Compound	Space group	Method	Crystal density [g cm⁻³]	Energy relative to competing phases [meV atom⁻¹]	E_coh [eV per atom]	Density of states at the Fermi level [per eV per atom]	measured
wilkmanite (Ni3Se4)	C2/m, #12	r2SCAN+rVV10	6.99	33	3.99	0.42	density = 6.96 g/cm³ (wilkmanite, X-ray density)